Calculated properties

compound & system & functional & remark & only thermodynamically stable charge state [e] \\
\hline
gallium antimonide (GaSb) & oxygen at an interstitial site (O$_{\mathrm{i}}$) & HSE06 & a lower state may be missing; a further charge may be stable; this method missed its lab check & 0.00 \\
ferroelectric orthorhombic hafnium oxide & sodium at an interstitial site (Na$_{\mathrm{i}}$) & r2SCAN with HSE06 band edges & the carriers may be the host's own; a lower state may be missing; a further charge may be stable & 1 \\
indium phosphide (InP) & argon at an interstitial site (Ar$_{\mathrm{i}}$) & r2SCAN+rVV10 with HSE06 band edges & a lower state may be missing & 0.00 \\
aluminum arsenide (AlAs) & phosphorus-on-arsenic substitution (P$_{\mathrm{As}}$) & DD-RSH-CAM & - & 0.00 \\